Simulation summary

formula, space group, case, method, remark, result, expt.
MoW, "Cmmm, orthorhombic", -, PBE, -, average DOS within approximately ±0.2 eV of the Fermi level 0.548 states/eV per atom; ⟨vF⟩ 7.526 10⁵ m/s, -
WP, I41md, "(100) surface, 8.0 Å film", r²SCAN, -, average DOS within approximately ±0.2 eV of the Fermi level 0.427 states/eV per atom, -
MnRuO4, "Cmmm, orthorhombic", -, PBEsol, doubtful, average DOS within approximately ±0.2 eV of the Fermi level 0.482 states/eV per atom; DOS spin polarization near EF 14.96 %; maximum spin magnetic moment on a single atom 2.502 μ_B, -
VZrSi (100) surface, "P4/nmm, tetragonal", 9.2 Å thick layer, PBE, -, average DOS within approximately ±0.2 eV of the Fermi level 0.875 states/eV per atom, -
rutile-type IrO2 (001) surface, -, 4.7 Å thick layer, PBE, -, average DOS within approximately ±0.2 eV of the Fermi level 1.054 states/eV per atom, -
L12 Pd3Fe, Pm-3m, -, LDA, -, average DOS within approximately ±0.2 eV of the Fermi level 0.990 states/eV per atom; ⟨vF⟩ 2.798 10⁵ m/s; DOS spin polarization near EF -46.85 %; maximum spin magnetic moment on a single atom 3.310 μ_B, "ordered moment = 3.1 μB (Cu3Au type, for Fe, atomically ordered, neutron diffraction)"
eta-Sn4Au (001) surface, "Ccce, orthorhombic", 6.6 Å thick layer, r2SCAN+rVV10, doubtful, average DOS within approximately ±0.2 eV of the Fermi level 0.376 states/eV per atom, -
MnP-type PdGe, "Pnma, orthorhombic", -, rev-vdW-DF2, -, average DOS within approximately ±0.2 eV of the Fermi level 0.256 states/eV per atom, -